{"compound": "precursor complex for gas-phase protolysis, Hf(N(CH3)2)4 + HCOOH → Hf(N(CH3)2)3(HCOO) + HN(CH3)2", "system": "spin multiplicity 1", "method": "ωB97X-D3(BJ)", "interatomic distance R(Hf-N) for the bond cleaved during the reaction [angstrom]": 2.13, "Mayer bond order of the Hf–N bond broken in the reaction": 0.76, "interatomic distance R(H-O) for the bond cleaved during the reaction [angstrom]": 1.04, "Mayer bond order of the H–O bond broken in the reaction": 0.79, "Hf–O separation for the bond created by the reaction [angstrom]": 3.63, "Hf-O MBO (bond formed on reaction)": 0.05}